formula & space group & case & functional & remark & result & experimental value \\
\hline
Y2O3 & P-421c & +2.4% biaxial strain in the (110) plane & TPSS & - & calculated band gap 3.7 eV & unstrained Y2O3 (Ia-3): band gap 5.6 eV (approximate) \\
HfZrSe2Te2 & Pm & - & LDA & - & mean density of states in a window of roughly ±0.2 eV centred on E$_F$ 0.218 states/eV per atom & - \\
MgZnBi4O12 & Pm & +0.8% biaxial strain in the (001) plane & HSE03 & - & calculated minimum direct band gap 0.803 eV & - \\
YPb2TaO6 & Pmm2 & - & mBJ & - & m$_e$* 0.46 m_0 & - \\
BAl$_2$N$_3$ & P6$_3$mc & - & GGA-PBEsol & without LO-TO splitting & maximum zone-center phonon frequency (no LO-TO splitting) 1164 cm⁻¹ & - \\
GaBSb$_2$ & R3m & - & GGA-PBEsol & - & calculated band gap 0.0 eV & - \\
Ca$_2$Mg$_4$PBi$_3$ & P3m1 & - & r²SCAN & - & formation energy from the elements -0.8 eV per atom & - \\
CsNa$_3$S$_2$ & C2/m & cell parameters taken from CsAg$_3$S$_2$ & GGA-PBEsol & - & lowest ω$_{opt}$(Γ) (< 0 if imaginary) 43.40 cm⁻¹ & - \\